{"compound": "Cr2Ni3Pt3", "space_group": "Fmmm", "method": "DFT-PBEsol", "energy of mixing from CrPt3 and CrNi3 in the Pm-3m structure [meV/atom]": -24.9, "Poisson's ratio (Hill average)": 0.284, "longitudinal speed of sound in a polycrystal [km/s]": 5.313, "transverse speed of sound in a polycrystal [km/s]": 2.916, "elastic Debye temperature [K]": 415.1}